La2Ru2Sn [C2/c]
functional: r²SCAN
closest Ru–Ru contact distance: 2.44 Å
NN Ru–Sn separation: 2.79 Å
NN La–Ru separation: 3.07 Å